DFT results

crystal & space group & system & functional & remark & result & experiment \\
\hline
(110) ordered TiGa₀.₅Al₀.₅ surface & Pmmm, No. 47 & 4.6 Å film & GGA-PBE & - & density of states within about 0.2 eV of the Fermi level 1.635 states/eV per atom & - \\
Ba₅CdO₆ & Pmmm, No. 47 & - & PBE+D3 & - & hole mass (harmonic mean over directions) 0.949 m_e & - \\
Pb₄SOSeTe & P2/m, No. 10 & - & GGA-PBE & - & theoretical band gap 0.00 eV & - \\
δ-MoN & P6₃mc, No. 186 & tungsten replacing molybdenum (site 2 of 2), 1 in 16 & r²SCAN+rVV10 & - & substitution energy 0.44 eV & - \\
ZrO2 & P42/nmc & (100) surface, 9.1 Å film & GGA-PBE & - & electron affinity 2.16 eV & ZrO2 (phase not stated): electron affinity 2.4 eV \\
(0001) ScAu₃ surface & P6₃/mmc, No. 194 & 4.8 Å film & DFT-LDA & doubtful & density of states within about 0.2 eV of the Fermi level 0.399 states/eV per atom & - \\
TiMoS₃Se & P3m1, No. 156 & neutral titanium vacancy, 24-atom cell & r²SCAN+D3(BJ) & - & mean outward shift of the defect site's first shell of neighbours -0.219 Å; largest shift of a host atom 0.869 Å & - \\
Ta₂VN₃ & P6̄, No. 174 & under -2.25% of biaxial strain in the (0001) plane & SCAN & doubtful & density of states within about 0.4 eV of the Fermi level 0.186 states/eV per atom & - \\
ordered Hf₀.₅Zr₀.₅O₂ & I4₁/a, No. 88 & - & GGA-PBE & doubtful & hole mass (harmonic mean over directions) 1.316 m_e & - \\
ZnCdCu2F8 & I422 & - & PBEsol+U & - & hole mass (harmonic mean over directions) 1.624 m_e; largest spin moment on one atom 0.763 μB & - \\
Ag & - & film, in (101̄0) orientation,, about 7 Å thick, with Au for the outermost Ag & GGA-PBE & - & work function 4.61 eV & - \\
Mg₂Zn₅O₇ & R3m, No. 160 & aluminum replacing zinc (site 5 of 5), 1 in 15 & vdW-DF-cx & doubtful: it includes the strain energy of another functional's geometry & substitution energy -2.31 eV & - \\